DFT results

| Compound | Space group | Theory | Result |
|---|---|---|---|
| YbFe5P3 | Pnma | r²SCAN | states at the Fermi level per eV per atom of its element (Yb 5d) 0.20; states at the Fermi level per eV per atom of its element (Yb 4f) 0.74; states at the Fermi level per eV per atom of its element (Fe 3d) 0.58; states at the Fermi level per eV per atom of its element (P 3p) 0.14 |
| tetragonal Co2 Hf1 Zn1 | P4/mmm | r²SCAN | states at the Fermi level per eV per atom of its element (Hf 5d) 0.086; states at the Fermi level per eV per atom of its element (Co 3d) 0.090; states at the Fermi level per eV per atom of its element (Zn 3d) 0.004 |